DFT results

monoclinic AuFe2Pd8 [C2/m], (001) surface, d_slab = 11.8 Å
functional: DFT-PBEsol
magnetic moment: 0.82 Bohr magnetons per atom